formula & space group & system & functional & result \\
\hline
(110) tetragonal Ta-Au-Ag compound TaAuAg surface & P4/nmm & 4.0 Å film & r²SCAN+SOC & theoretical band gap 0.00 eV \\
cubic Sc$_2$Zr$_6$SO & Fm$\bar{3}$m & - & AM05 & E$_{form}$ -0.90 eV/atom \\
MoRh2Co & I4/mmm & (100) surface, 7.5 Å film & DFT-r2SCAN & surface formation energy 2.88 J m-2 \\
Sc5Co & C2/m & (100) surface, 15.2 Å film & HSEsol & theoretical band gap 0.00 eV \\